Computed values

At the r²SCAN+U level, triclinic CrVMoO7 (P-1) shows a largest sphere-integrated spin magnetic moment of 2.34 Bohr magnetons.

According to r²SCAN+U, monoclinic Sr5Ca3Mn7TiO24 (Cm) has a V_zz(Ti) of -0.51 ×10²¹ V/m², a (V_xx − V_yy)/V_zz at the Ti site of 0.96, a magnitude of e²qQ/h at the Ti site of 3.04 MHz and a highest nuclear quadrupole resonance frequency of titanium of 0.587 MHz.

At the r²SCAN+U level, CuNiFeF6 (P42nm) shows an effective density of states for holes at room temperature of 1.1e+21 per cm³, an E(VB) − E(VB−1) in the spin channel of the valence-band maximum of 0.00 eV and an energy separation between the spin-up and spin-down valence-band maxima of 1.22 eV.

According to r²SCAN, monoclinic NpO(AsO4) (C2/c) has a DOS effective mass m_d* of the conduction band of 11 mₑ, an electron effective density of states (Nc) at room temperature of 9.2e+20 per cm³, an energy difference from the first conduction band to the next with the same spin of 0.00 eV, a m_h* of 10 mₑ, a m_h* (DOS) of 9.8 mₑ and an effective density of states for holes at room temperature of 7.6e+20 per cm³.